{"compound": "Cl2 Cs2 Hg1", "space_group": "P4/nmm", "method": "LAK", "calculated smallest vertical gap minus band gap with the Lebeda–Aschebrock–Kümmel (LAK) functional [eV]": 1.30}